Crystal; Symmetry; System; Theory; Remark; Result; measured
Cd2SSe; #156; neutral S-on-Cd antisite defect (SCd) (next to 4 S), 32-atom cell; PBE0@PBE; -; "computed largest E_g near the Fermi energy 2.274 eV; computed HOMO-LUMO gap 2.274 eV"; -
(100) Ti2HfN2 surface; #71; 9.3 Å film; DFT (LDA); -; WF 3.07 eV; -
ThNAt; #129; nanosheet, 2 layers; HSE06+D3(BJ); -; CBM depth below vacuum 2.49 eV; -
(110) NbBiO4 surface; #36; 11.3 Å film; DFT (r2SCAN); -; "mean nearest-neighbour (NN) spacing 1.976 Å; film thickness (nucleus to nucleus) 10.80 Å; minimum atomic pair distance r_min 1.762 Å"; -
Ni5CuV2; #65; -; SevenNet-l3i5 (machine-learned potential); -; E_f -0.18 eV/atom; -
TiZnBaSe4; -; (100) slab, about 12 Å thick (on the ordered crystal's own axes), with S for the outermost Se; hybrid DFT (HSE06); -; computed energy band gap 2.74 eV; -
Mo3Ta4; #166; -; r2SCAN-L; -; computed energy band gap 0.00 eV; -
Pd5Co; #155; Ni dopant on a Co site (NiCo), 1 in 4; PBEsol+DMFT; -; "maximum PM-phase persistent d-shell moment 1.912 μB; maximum instantaneous local moment of a d shell 2.033 μB"; -
GaBNP; #156; neutral Ga self-interstitial (Ga_i), 36-atom cell, from the pure elements; SevenNet-0 (machine-learned potential); -; ΔE_f 2.51 eV; -
TiSiO4; #109; -; DFT (r2SCAN); -; compression modulus 262 GPa; -
Ti2Nb4N3; Cm; Sb substituting for Nb (site 3 of 3), 1 in 12; hybrid DFT (HSE06); doubtful: it includes the strain energy of another functional's geometry; energy of substitution 3.86 eV; -
Pt2Si; P31m; Al substituting for Pt (11-fold site), 1 in 18; rev-vdW-DF2; -; D(E) averaged from about 0.4 eV below to about 0.4 eV above E_F 0.195 states/eV per atom; -
(11-20) ZnHg2STe2 surface; #156; 8.7 Å film; DFT (r2SCAN); -; ionization potential 5.48 eV; -
Pt5Ti5Ge3Si2; #44; neutral Pt monovacancy (VPt) (site 2 of 3), 30-atom cell, from the pure elements; optB88-vdW; doubtful: it includes the strain energy of another functional's geometry; ΔE_f 2.98 eV; -
AlCrZnS4; #74; neutral Al-on-Zn antisite defect (AlZn), 28-atom cell; TASK; -; "computed largest E_g near the Fermi energy 1.400 eV; computed HOMO-LUMO gap 0.000 eV"; -
Ga2PAs; -; (110) slab, about 10 Å thick; SOGGA; -; computed energy band gap 0.58 eV; -
AlTi3N2; #194; neutral N monovacancy (VN), 48-atom cell, from the pure elements; hybrid DFT (HSE06); doubtful: it includes the strain energy of another functional's geometry; ΔE_f 3.53 eV; -
(110) AgBO2 surface; #122; 4.9 Å film; DFT (r2SCAN); -; CBM depth below vacuum 3.61 eV; -
NaAlH4; I41/a; neutral H vacancy, 60-atom cell; hybrid DFT (HSE06); -; "computed largest E_g near the Fermi energy 2.462 eV; computed HOMO-LUMO gap 1.995 eV; total magnetic moment per cell 1 μB; max. atomic spin moment m_s 0.055 μB"; -
(010) Al3ZnSr2 surface; #8; 11.7 Å film; hybrid DFT (HSE06); -; computed energy band gap 0.00 eV; -
Bi2S3O12; #15; Ti dopant on a Bi site (TiBi), 1 in 4; DFT-PBEsol; doubtful: differences from other cells or methods may come from unequal k-meshes, smearings or other settings; max. atomic spin moment m_s 0.761 μB; -
Sc4FeZn3; P4/mmm; (110) surface, 11.3 Å film; DFT-PBEsol; -; computed energy band gap 0.00 eV; -
TiHfSe4; -; nanosheet; DFT (LDA); -; WF 5.54 eV; -
Ni3C; P6322; -; hybrid DFT (HSE06); doubtful: it includes the strain energy of another functional's geometry; E_f 0.13 eV/atom; Ni3C (R-3c): formation enthalpy 9.2 kcal/mol (298 K)